Simulation summary

## AlInSe2 (I4/mcm)
r²SCAN+rVV10 results
mean Bader basin volume (In): 25.4 Å³
mean Bader basin volume (Al): 5.9 Å³
mean Bader basin volume (Se): 34.5 Å³

## Pt5Pd5Mo2 (C2/m)
DFT (r2SCAN) results
interband ε2 (0.5 eV): 123
interband ε2 (0.75 eV): 97
interband ε2 (1 eV): 74
interband ε2 (1.25 eV): 63
interband ε2 (1.5 eV): 57
interband ε2 (2 eV): 45

## Al4Pd2Li (R-3m)
DFT (r2SCAN) results
mean Bader charge (Li): 0.84 e
mean Bader charge (Pd): -3.47 e
mean Bader charge (Al): 1.53 e

## V2Te3Se (Pm)
r²SCAN+rVV10 results
plasma frequency: 2.12 eV
rms Fermi velocity: 3.14 ×10⁵ m/s
resistivity times mean free path: 39.8 ×10⁻¹⁶ Ω m²
lowest plasma frequency: 1.32 eV
highest plasma frequency: 2.74 eV
resistivity times mean free path along best axis: 26.5 ×10⁻¹⁶ Ω m²

## NdCoH6 (R-3m)
DFT (r2SCAN) results
electron density of states mass: 2.2 m_e
effective density of conduction states at 300 K: 8.1e+19 per cm³
distance to the next conduction band: 2.61 eV
hole mass: 7.8 m_e
hole density of states mass: 27 m_e
effective density of valence states at 300 K: 3.4e+21 per cm³

## PdRhY2 (P4/mmm)
DFT (r2SCAN) results
absorption of a small sphere in water (400 to 700 nm): 27 μm²/μm³
absorption of a small sphere in water (700 to 1350 nm): 6.7 μm²/μm³

## Zn4Ag5Mg (P4/mmm)
DFT (r2SCAN) results
absorption of a small sphere in water (400 to 700 nm): 21 μm²/μm³
absorption of a small sphere in water (700 to 1350 nm): 0.69 μm²/μm³

## SnFeZnLaO6 (Pc)
r²SCAN+U results
electron density of states mass: 20 m_e
effective density of conduction states at 300 K: 2.3e+21 per cm³
distance to the next conduction band of its spin: 0.00 eV
hole mass: 6.1 m_e
hole density of states mass: 9.7 m_e
effective density of valence states at 300 K: 7.5e+20 per cm³

## Pt5Gd3 (P-62m)
DFT (r2SCAN) results
magnetic moment: 0.00 μB/atom

## AlZn5Y2 (Cmcm)
DFT (r2SCAN) results
calculated band gap: 0.00 eV

## AgCu2Y6 (Immm)
DFT (r2SCAN) results
width of hyperbolic range: 0.00 eV
mean interband ε2 from 800 to 2500 nm: 39

## Np3PaRb4O12 (C2/m)
r²SCAN shifted to the HSE06 gap results
refractive index at 589 nm (along b): 2.02
refractive index at 589 nm (at 3° from c): 2.05
refractive index at 589 nm (nearly perpendicular to the bc plane): 2.10